Computed values

| compound | symmetry | theory | result |
|---|---|---|---|
| PbGa₂Cl₆ | C2/c | r2SCAN+rVV10 | electron occupation of the 6s subshell per lead atom 1.9; DOS-weighted average of E − E_VBM over occupied Pb 6s states -5.71 eV; electron occupation of the 6p subshell per lead atom 1.3; electron occupation of the 4s subshell per gallium atom 1.0; DOS-weighted average of E − E_VBM over occupied Ga 4s states -6.97 eV; electron occupation of the 4p subshell per gallium atom 1.6 |
| MnTeS₄ | P2/m | r2SCAN+rVV10 | electron occupation of the 3d subshell per manganese atom 5.3; E_F-referenced center of mass of the occupied Mn 3d partial DOS -3.94 eV; electron occupation of the 5s subshell per tellurium atom 1.9; E_F-referenced center of mass of the occupied Te 5s partial DOS -11.98 eV; electron occupation of the 5p subshell per tellurium atom 3.0; electron occupation of the 3p subshell per sulfur atom 4.5 |